Computed values

RPBE ΔSCF on r2SCAN+rVV10 geometries gives a Pt atom (in C8H13Pt; bonded to 3 C, and to 4 Ta of the surface) of reacted Pt(MeCp)Me3 (split into C8H13Pt (on Ta) and CH3 (on Ta)) on clean Ta(110) surface (0.81 nm⁻² coverage) (remark: not checked against measurements; other products may be lower; less sure for a transition metal in a compound) a core-level Pt 4f7/2 binding-energy shift (relative to Pt bonded to 8 C in gaseous Pt(MeCp)Me3, after adding the adsorbate-free surface's work function) of -1.75 eV.
DFT (LDA) predicts that wurtzite GaN with 8.33% Li and 16.7% Hf on the cation sublattice (zero stress, one Ga36Hf8Li4N48 SQS supercell, best unconstrained minimum-energy path found for switching 48 f.u.) (remark: not checked against measurements) has a switching barrier E_b of 81.5 meV per formula unit.
r2SCAN on HSE06 geometries gives a substitutional Ag impurity in cubic diamond (carbon) (charge 0, spin 3/2, about Td symmetry, nucleus: C with 4 C at 1.52 to 1.54 Å, 5.06 Å from the atom with the most spin, mean of 12 alike) (remark: in a test radical the isotropic part was over 25% off the all-electron value) an isotropic ¹³C hyperfine coupling constant of 2.48 MHz and a dipolar ¹³C hyperfine coupling constant T (A∥ = a_iso + 2T) of 0.50 MHz.
DFT-r2SCAN predicts that Br-doped wurtzite CdSe (P6₃mc) with Br on 2.78% of the Se sites (4.9×10²⁰ cm⁻³) (periodic impurity array (q = 0), undoped r2SCAN+rVV10 latt. params., w/o SOC) (remark: the same calculation in HSE06 missed its lab check) has a Fermi energy referenced to the VBM of 2.185 eV, an absorption-edge blueshift of 1.208 eV, an optical effective mass of the conduction electrons of 0.336 m_e and a ħω_p of 1.42 eV.
r2SCAN+rVV10 on rev-vdW-DF2 geometries gives an ordered monolayer of the carboxylic acid C12H24O2 (R-COOH → RCOO* + ½ H2, R = undecyl) on bare Ir(111) surface (grafting density 5.24 molecules/nm², 1 per simulation cell) (remark: not checked against measurements; a thicker slab probably binds a little more strongly) a reaction energy per molecule relative to the uncoated surface and gas-phase molecules (negative = favorable) of -1.71 eV.
DFT-r2SCAN gives an extra Ni atom in amorphous silicon oxycarbide with 9% C and no H (charge +1, Fermi level at mid-gap, mean over cells' lowest sites) (remark: not checked against measurements; the glass is a bond-switching model) a solution energy relative to bulk Ni of 2.38 eV and an E_sol vs. isolated Ni atom of -2.21 eV.
optB88-vdW//rev-vdW-DF2 gives COH adsorbed on Rh(100) (remark: the same calculation in rev-vdW-DF2 missed its lab check) a formation energy relative to CH4(g), H2O(g) and H2(g) of 0.82 eV.
r2SCAN on HSE06 geometries gives Pt on the Al site in 2H-aluminum nitride (charge +1, spin 1, about C3v symmetry, nucleus: N with 3 Al at 1.94 Å and 1 Pt at 2.03 Å, 2.03 Å from the atom with the most spin) a ¹⁴N quadrupole coupling constant e²qQ/h of 4.72 MHz and an atomic spin population (Voronoi partitioning) of 0.041 electrons.